Cu [Fm3̄m, no. 225], Cl_Cu–S_Cu defect pair, 108-site supercell, 3.03 Å apart, on lattice sites 2.53 Å apart, sharing no host neighbours
functional: RPBE on rescaled r2SCAN geometries
remark: the same calculation in r2SCAN missed its lab check on indium's pairs in Cu and Ag; the interaction reaches far, so further shells and periodic images may matter
Eb (positive if bound): 0.418 eV